First-principles data

CH$_2$CH(ads) → C$_2$H$_2$(ads) + H(ads) on the Ru(10-11) surface | optB88-vdW//rev-vdW-DF2 (remark: not checked against measurements) | ΔE$_{rxn}$ (species adsorbed separately): -0.56 eV
reaction MoO2(CH3C(O)CC(CH3)O)(acac)* → MoO2(acac)* + CH3C(O)CC(CH3)O* on Mo(110), acac: acetylacetonate | optB88-vdW//rev-vdW-DF2 (remark: this method puts whole depositions too far uphill; close to its periodic image, so may depend on the cell's size) | ΔE$_{rxn}$ (species adsorbed separately): -0.82 eV